First-principles data

CdHfN<sub>2</sub> (space group R-3m), +1.6% biaxial strain in the (0001) plane by WC -> volume 12.8 Å³/atom
MgZn<sub>2</sub>Cl<sub>6</sub> (space group C2/m) by rVV10 (remark: doubtful) -> hole mass (harmonic mean over directions) 1.505 m_e